Calculated properties

Formula	System	Functional	Remark	E$_{th}$ (thermochemical, 0 K) [eV]
gas-phase EI fragmentation pathway RhCl2(OH) + e⁻ → RhCl(OH) + Cl⁺ + 2e⁻	-	CCSD(T)//ωB97X-D3(BJ)	not checked against measurements; some of this molecule's thresholds have a large triples correction; a ground state's spin is unsure	15.30
electron-induced dipolar dissociation of gaseous GeF$_{2}$I$_{2}$ into F⁻ and GeFI$_{2}$⁺	-	B2GP-PLYP-D3(BJ)//ωB97X-D3(BJ)	not checked against measurements	9.59
polar dissociation of an isolated MnI(CO)3 molecule to Mn(CO)3⁺ and I⁻ by electron impact	-	B2GP-PLYP-D3(BJ)//ωB97X-D3(BJ)	not checked against measurements; a ground state's spin is unsure	7.29
gas-phase DI channel e⁻ + CF$_{3}$SF$_{5}$ → 2e⁻ + SF$_{5}$CF$_{2}$⁺ + F	parent molecule: trifluoromethylsulfur pentafluoride	B2GP-PLYP-D3(BJ)//ωB97X-D3(BJ)	not checked against measurements	14.24